SrLaCu₂Si₂ [P3̄m1], (0001) surface plane, terminated by half a layer of Sr, with CuSi beneath / DFT-r2SCAN / tensile surface stress averaged over directions 0.0 N/m
TiNbC2 [R-3m], (10-14) surface, ending in TiNbC2 over TiNbC2 / DFT-r2SCAN / tensile surface stress averaged over directions 3.9 N/m
MnPt₈ [I4/mmm], (301) surface plane, MnPt₈-terminated, with MnPt₈ beneath / DFT-r2SCAN / tensile surface stress averaged over directions 4.2 N/m
AgBiS₂ [R3̄m], (011̄2) surface plane, terminated by half a layer of S, with AgBi beneath / DFT-r2SCAN / tensile surface stress averaged over directions 0.0 N/m